When Ni_5 cluster supported on a MoTe$_{2}$ monolayer (most stable cluster geometry obtained, surface reaction not included) is calculated with r2SCAN+rVV10 (remark: this method missed its lab check; an atom lies within the surface; rests on an intact structure that is metastable against reacting with the surface), the energy per atom relative to the bulk metal is 1.66 eV, the binding energy per atom against free atoms (positive if bound) is 3.19 eV and the energy to split into adsorbed clusters of 3 and 2 atoms is -2.41 eV. We ran rev-vdW-DF2 on W_5/TiO$_{2}$(110) (rutile, clean surface) (most stable cluster geometry obtained, surface reaction not included) (remark: the same calculation in r2SCAN+rVV10 missed its lab check; depends on the slab's thickness) and found that its energy per atom relative to the bulk metal is 2.29 eV and its binding energy per atom against free atoms (positive if bound) is 6.45 eV. When Pt_3 cluster on the clean InP(110) surface (most stable structure found, including reactions with the surface) is calculated with DFT-PBEsol (remark: the same calculation in r2SCAN+rVV10 missed its lab check; may include a change of the surface itself; an atom lies within the surface; it reacts with the surface, and a lower structure may well be missing), the energy per atom relative to the bulk metal is -0.27 eV.